First-principles data

Compound  Space group  Theory  Cell volume per atom [Å^3/atom]
ordered Cs0.2Na0.8  Immm  r²SCAN  52
HgZnSiSe2S2  P-4  PBEsol  23